Computed values

r2SCAN-D4 predicts that Mg2(acetylenedicarboxylate)(terephthalate)(dabco) has a host–guest binding energy for NF₃ of 20.5 kJ mol⁻¹, a host–guest binding energy for CHF₃ of 38.3 kJ mol⁻¹, a D_calc of 0.735 g cm⁻³ and a diameter of the largest sphere that can pass through the pores of 5.7 Å.